## amorphous SiO2 with 4.1 OH/nm², band of the Hf-N stretch of N bonded to two C and Hf (mixed with the rock of CH3 bonded to N; symmetric N-C stretch of CH3 bonded to N; the higher in wavenumber of 2 such; one mode per cell) at the reacting site before the step O-H* + O-Hf(C5H5)(NMe2)2* → (O)2Hf(C5H5)(NMe2)* + HNMe2 (earlier: HfCp(NMe2)3 binds at O-H and loses NMe2 as HNMe2), 1.5 nm² cell
GGA-PBEsol results
remark: such values missed their lab check in r2SCAN+rVV10; one small patch, and a learned potential made the glass
harmonic frequency ω: 529 1/cm